ωB97M-V/SMD//B3LYP-D4 predicts that the intermediate in the aqueous cleavage of the In-P bond of In(OH)2(H2O)-PH2 (a cluster model of InP) by acid hydrolysis with H3O⁺ (3 further explicit waters, etchant at 1 mol/L, hydrolysis; at this point: with the bond whole and no new group other than water on the metal) has an In-P Wiberg bond order (bond to the leaving group) of 0.48.